{"compound": "vacuum-separated HfO2 (001) slab containing 6 cation planes and constructed from the tetragonal structure (space group P42/nmc)", "system": "indices w.r.t. 3.6×3.6×5.2 Å cell, O swapped for 2 Cl on both sides, 1× per side per 25 Å²", "method": "PBEsol on r2SCAN+rVV10 geometries", "remark": "not checked against measurements; it may have no barrier to the lower form; only metastable", "surface energy (mean of both faces, relative to the crystal and free HCl and H2O at 0 K) [J m-2]": 1.29, "formation energy relative to bulk monoclinic P21/c and gas-phase HCl and H2O at 0 K [meV per cation]": 475.3, "absolute value of the vacuum-level discontinuity across the film [eV]": 0.00}
{"compound": "a free-standing (112) film of 12 cation layers cut from tetragonal (P42/nmc) ZrO2", "system": "indexed on a 3.6 × 3.6 × 5.2 Å cell, bare", "method": "one-shot HSE06 on r2SCAN+rVV10 orbitals and geometries", "remark": "not checked against measurements; it may have no barrier to the lower form; only metastable", "surface energy (mean of both faces) [J m-2]": 1.53, "E_rel (reference: bulk monoclinic P21/c) [meV per cation]": 392.0}
{"compound": "a free-standing (100) film of 8 cation layers cut from tetragonal (P42/nmc) Hf0.5Zr0.5O2", "system": "indexed on a 3.6 × 3.6 × 5.2 Å cell, Hf and Zr in alternate planes, with 1 HCl taken up on each face per 37 Å² cell", "method": "PBEsol on r2SCAN+rVV10 geometries", "remark": "not checked against measurements", "surface energy (mean of both faces, relative to the crystal and free HCl at 0 K) [J m-2]": 0.47, "energy measured from the monoclinic (P21/c) bulk and a reservoir of free HCl at 0 K [meV per cation]": 244.3, "polymorph energy of the bulk from which the slab was cut, measured from the monoclinic (P21/c) bulk [meV per cation]": 106.7}